Computed values

Compound; Space group; Functional; Result
RuBe2H6; Fm-3m; PET-OMAD-S (machine-learned potential); lowest optical-branch frequency at the BZ center (negative for an imaginary mode) -676.5 cm^-1
ZnMg2O3; P-6m2; GGA-PBEsol; "lowest optical-branch frequency at the BZ center (negative for an imaginary mode) 105.0 cm^-1; isotropic average of the lattice thermal conductivity tensor at 300 K 24.14 W m⁻¹ K⁻¹; basal-plane (⊥ c) lattice thermal conductivity at T = 300 K 22.30 W m⁻¹ K⁻¹; c-axis lattice thermal conductivity at 300 K 27.82 W m⁻¹ K⁻¹; mean κ_lat of the monoisotopic crystal at T = 300 K 24.93 W m⁻¹ K⁻¹"